Calculated properties

ordered Al0.75Ga0.25P (Pm) by SCAN => atomic volume 20.4 A^3/atom
Co3Pd (Pmmm), (110) surface, 8.3 Å film by DFT (PBEsol) => near-Fermi-level density of states (DOS, window half-width ≈ 0.2 eV) 0.987 states/eV per atom, near-EF spin polarization -73.64 %, largest on-site spin moment 1.862 μ_B
SnSi5 (I-4m2), (100)-oriented surface, hydrogen-terminated film, 5.9 Å thick by PET-MAD-S 1.6 (machine-learned potential) => surface formation energy with respect to the bulk and H2 molecules 0.260 J m-2
Sc5GaN6 (P4/mmm) by DFT (PBEsol) => unit cell dimension a 3.147 angstrom, c-axis lattice parameter 13.27 angstrom
ordered Zn0.375Hg0.125Cd0.5Te (C2) by DFT (PBEsol) => me* 0.05 m_0
ordered CdSe0.5Te0.5 (P3m1), (11-20)-oriented surface, 9.1 Å slab by PBE+D3(BJ) => E_vac − E_CBM 4.10 eV
6H-SiC (P63mc) by HSE06+D3(BJ) => theoretical largest spacing between adjacent energy levels near the Fermi level 2.946 eV, theoretical E_gap (HOMO-LUMO) 2.946 eV; vs expt.: band gap = 3.0 eV (6H, 298 K)
Au2SiP2 (Cmcm) by LAK => near-Fermi-level density of states (DOS, window half-width ≈ 0.4 eV) 0.305 states/eV per atom
Cu3TaSeS3 (R3m) by rSCAN => mh* (harmonic average over directions) 0.795 m_0
ordered InSe0.5S0.5 (Pmn21) by PBEsol+D3 => alloy formation enthalpy from the Pnnm parent compounds InS and InSe 8.675 meV atom⁻¹
Hf3TiCN3 (P4mm), (110) surface, 6.8 Å film by DFT (PBE) => electron work function 2.56 eV
Cd2SbPS6, neutral S vacancy (3-fold site) in a sheet, 30-atom cell, from the pure elements by DFT (PBE) (remark: doubtful: it includes the strain energy of another functional's geometry) => defect formation enthalpy ΔHf -0.36 eV